Simulation summary

| formula | case | functional | remark | valence band maximum of amorphous SiO2 relative to that of amorphous HfO2 [eV] | conduction band minimum of amorphous HfO2 relative to the conduction band minimum of amorphous SiO2 [eV] |
|---|---|---|---|---|---|
| a stack of La-doped HfO2/SiO2 on Si(001) | interface 3, the second interface of SiO2 with HfO2 | HSE06 | one small model of the interface; this method missed its lab check | -0.96 | -0.96 |